cubic Mg2Sn, V_{Sn} (q = 0) defect, 24 atoms per supercell; r²SCAN+SOC (remark: doubtful); density of states N(E) averaged over approximately EF ± 0.4 eV 0.183 states/eV per atom
Al4As5Ga3P2 (space group Cm); DFT (PBEsol); lattice constant a 17.29 Å; length of lattice vector b 3.968 Å; lattice parameter c 9.714 Å; interaxial angle β in the conventional cell 112.0 deg
ordered Ba0.5Sr0.5TiO3 (space group Cm), V_{O} (q = 0) defect (site 3 of 4), relative to the pure elements, supercell of 30 atoms; DFT (PBEsol) (remark: doubtful: it includes the strain energy of another functional's geometry); defect formation enthalpy ΔHf 5.43 eV
Fe2MnNi (space group Pmmm); PET-OMat-S (machine-learned potential); modulus of rigidity (Hill average) 75.07 GPa; polycrystalline Young's modulus (Hill) 188.3 GPa
SnGeSTe (space group R3m); r²SCAN+rVV10; lattice constant a 4.123 Å; lattice parameter c 21.31 Å
(110)-oriented HgTe surface (space group F-43m), 6.9 Å slab; MS2; calculated Eg (direct) 0.813 eV [measured: bulk HgTe (F-43m): band gap 0.0 eV (300 K)]
ordered Mg0.25Cd0.5Zn0.25O (space group P3m1), Sb_{Mg} defect, 1 in every 4 substituted; PET-OMat-S (machine-learned potential); substitution energy 3.66 eV
Li4PbSe2I2 (space group P4/mmm), neutral Pb vacancy, 36-atom cell, from the pure elements; PET-OMat-S (machine-learned potential); defect formation enthalpy ΔHf 2.41 eV
(001)-oriented rocksalt CaSe surface (space group Fm-3m), 5.9 Å slab; HSE06@PBE; ionisation energy 5.49 eV
AsIn6P5 (space group C222), V_{P} (q = 0) defect (site 2 of 3), relative to the pure elements, supercell of 24 atoms; DFT (r2SCAN); defect formation enthalpy ΔHf 2.83 eV
ordered In0.5Ga0.5S0.5Se0.5 (space group R3m), 2D slab, 2 layers thick; PBE+D3(BJ); directional harmonic mean hole mass ⟨1/mh*⟩⁻¹ 2.619 m_e
(311)-oriented antifluorite Li2O surface, 12.6 Å slab; DFT (PBE); γ_surf 1.42 J m-2
Al5Co2 (space group P63/mmc), Ni_{Al} defect (next to 10 Al and 3 Co), 1 in every 20 substituted; DFT (PBEsol); substitution energy 0.60 eV
(110)-oriented FeNbSb half-Heusler surface, 4.2 Å slab; DFT (r2SCAN) (remark: doubtful); mean nearest-neighbour (NN) spacing 2.310 Å; film thickness (nucleus to nucleus) 2.614 Å; shortest interatomic distance 2.163 Å
(111)-oriented Ru surface (space group Fm-3m), 6.5 Å slab; MACE-MPA-0 (machine-learned potential); γ_surf 2.42 J m-2
Co2NiSi6 (space group P-3m1), Ge substituting for Si (next to 4 Co), 1 in 24; DFT (r2SCAN); lattice constant a 3.766 Å; lattice parameter c 9.282 Å; ⟨d⟩ from the doped site to its 4 NNs 2.348 Å; atomic volume change ΔΩ/Ω0 0.624 %
ordered GaP0.2As0.8 (space group Cm), V_{As} (q = 0) defect (site 1 of 4), 30 atoms per supercell; DFT (PBEsol) (remark: doubtful); net spin magnetic moment per cell 0.231 Bohr magnetons; maximum site-projected spin moment 0.026 Bohr magnetons
(101)-oriented AuPt surface (space group P4/mmm), 6.4 Å slab; DFT (PBEsol); mean nearest-neighbour (NN) spacing 2.691 Å; film thickness (nucleus to nucleus) 5.407 Å; shortest interatomic distance 2.555 Å
AgAl2Co (space group P4/mmm), V_{Ag} (q = 0) defect, 32 atoms per supercell; DFT (PBEsol); density of states N(E) averaged over approximately EF ± 0.4 eV 0.391 states/eV per atom; spin polarisation in the vicinity of the Fermi level 7.79 %; net spin magnetic moment per cell 3.982 Bohr magnetons; maximum site-projected spin moment 0.536 Bohr magnetons
(11-20)-oriented NiAs-type TeZr surface (space group P63/mmc), 3.7 Å slab; DFT (PBE); WF 3.83 eV
Ge3Si5 (space group Pmm2), Sb substituting for Ge (site 2 of 2), under +1.5% of biaxial strain in the (001) plane, 1 in 12; PET-OMAD-S (machine-learned potential); substitution energy 0.74 eV
CuOsZr2 (space group P4/mmm); DFT (PBE); density of states N(E) averaged over approximately EF ± 0.2 eV 0.806 states/eV per atom; mean carrier speed at the Fermi energy 3.231 10⁵ m/s
LiGaTe2 (space group R3m), neutral Te vacancy (next to 3 Ga and 1 Li), 28-atom cell; DFT (PBEsol); density of states N(E) averaged over approximately EF ± 0.4 eV 0.248 states/eV per atom
ZrMoN2 (space group P-6m2), neutral O interstitial, 32-atom cell; DFT-LDA; density of states N(E) averaged over approximately EF ± 0.4 eV 0.431 states/eV per atom